At the DFT-r2SCAN level, AgSi2As3 (space group No. 9) shows a formation energy per atom of -0.02 eV per atom.
At the DFT-r2SCAN level, a La3Cr2N6(1 0 1) slab (space group No. 139) (11.2 Å film) (remark: doubtful) shows a max. atomic spin moment ms of 1.705 μB.
According to DFT-PBEsol, Cd2SnS2Se (space group P3m1) (remark: without LO-TO splitting) has a highest-frequency Γ mode without LO–TO splitting of 239 cm^-1.
At the DFT-HSE06 level, In3Al2N3P2 (space group Cm) shows a theoretical E_gap of 0.48 eV.
According to mBEEF, a neutral H interstitial in Nb2CN (space group P3m1) (32-atom cell) has a density of states within about 0.4 eV of the Fermi energy of 0.351 states/eV per atom.
According to DFT-PBEsol, Rh2Cu5 (space group P-1) has a density of states within about 0.4 eV of the Fermi energy of 0.982 states/eV per atom.
According to DFT-r2SCAN, Y2Sc4Al3InN10 (space group No. 12) (remark: doubtful) has a conduction-band effective mass of 0.49 m₀.
At the DFT-r2SCAN level, a VMo6(0001) slab (space group No. 166) (18.8 Å film) shows a mean nearest-neighbour distance of 2.604 Å, a separation of the film's two opposite outermost atomic planes of 17.48 Å and a closest atom–atom distance of 2.383 Å.
According to HISS, a Ba2NiCu(11-20) slab (space group No. 160) (6.4 Å film) has a density of states within about 0.2 eV of the Fermi energy of 0.440 states/eV per atom.
At the DFT (LDA) level, PuOsB4 (space group No. 65) (remark: not the ground state) shows a magnetization M of 0.73 μB/atom.
According to r2SCAN-L, a neutral vacant ruthenium site (next to 6 Ru, 1 Sc and 7 Sn) in ScRu3Sn2 (space group No. 164) (36-atom cell) (remark: doubtful) has a density of states within about 0.4 eV of the Fermi energy of 0.401 states/eV per atom.
According to DFT-r2SCAN, a copper-for-iridium substitution (site 2 of 4) in monoclinic BaIrO3 (space group No. 12) (1 in 6) has a substitution energy of 0.30 eV.